cubic gallium nitride, [111] axis strained uniaxially by +0.5% by MACE-MPA-0 (machine-learned potential) -> strain energy per atom 0.313 meV atom⁻¹, uniaxial stress (+ tensile, − compressive) 1.702 GPa
Cd5S2SeTe2 (R3m), biaxially strained by +2% in the (0001) plane by MACE-MPA-0 (machine-learned potential) -> strain energy per atom 5.606 meV atom⁻¹, mean biaxial stress (tension positive) 1.404 GPa
NbTiSr2O6 (P4/mmm), +2.4% (100) biaxial strain, out-of-plane dimension fixed by PET-MAD-S 1.6 (machine-learned potential) -> strain energy per atom 17.93 meV atom⁻¹, mean biaxial stress (tension positive) 9.017 GPa
GeSSe, isolated sheet, biaxially strained in plane by +1% by HSE06 (remark: doubtful: it includes the strain energy of another functional's geometry) -> strain energy per atom 6.775 meV atom⁻¹
LuGaO3 (P63/mmc), -2.4% uniaxial strain along [1-100] by PBEsol -> strain energy per atom 4.069 meV atom⁻¹, uniaxial stress (+ tensile, − compressive) -4.471 GPa
empressite (AgTe), biaxially strained by -3.6% in the (001) plane by PET-OMAD-S+D3(BJ) (machine-learned potential) (remark: doubtful: it relaxed to a cell whose proportions differ from the given one's by over 8%) -> strain energy per atom 16.62 meV atom⁻¹, mean biaxial stress (tension positive) -3.084 GPa
Ti3WC4 (R-3m), biaxially strained by +1% in the (0001) plane by GFN1-xTB (tight binding) -> strain energy per atom 2.947 meV atom⁻¹, mean biaxial stress (tension positive) 4.827 GPa
PbZnO2 (P4mm), [100] axis strained uniaxially by -2% by rev-vdW-DF2 -> strain energy per atom 0.142 meV atom⁻¹, uniaxial stress (+ tensile, − compressive) -0.158 GPa
WMoO6 (P4mm), biaxially strained by +1.5% in the (001) plane by LAK -> strain energy per atom 7.550 meV atom⁻¹, mean biaxial stress (tension positive) 5.809 GPa
PbCoNb (F-43m), +4.5% (110) biaxial strain, out-of-plane dimension fixed by PBEsol -> strain energy per atom 68.95 meV atom⁻¹, mean biaxial stress (tension positive) 12.57 GPa
Li6O2ClBr (P4/mmm), [001] axis strained uniaxially by +3.6% by LDA -> strain energy per atom 3.720 meV atom⁻¹, uniaxial stress (+ tensile, − compressive) 2.813 GPa
InGa3Se4 (P3m1), +1.5% uniaxial strain along [11-20], other dimensions held by PBE+D3(BJ) -> strain energy per atom 1.344 meV atom⁻¹, uniaxial stress (+ tensile, − compressive) 1.207 GPa